Simulation summary

glassy Ge–Si–Sb–Te (36 at.% Ge, 17 at.% Si, 16 at.% Sb and 31 at.% Te) by r2SCAN+rVV10 (remark: a learned potential made the glass) → harmonic heat capacity (100 K) 0.187 J/(g K), harmonic heat capacity (150 K) 0.223 J/(g K), harmonic heat capacity (200 K) 0.242 J/(g K), harmonic heat capacity (250 K) 0.253 J/(g K), harmonic heat capacity (300 K) 0.260 J/(g K), harmonic heat capacity (400 K) 0.267 J/(g K)